Computed values

| Compound | Theory | Average electron effective mass [m0] |
|---|---|---|
| chalcopyrite MgGeP₂ | PBEsol+D3 | 0.35 |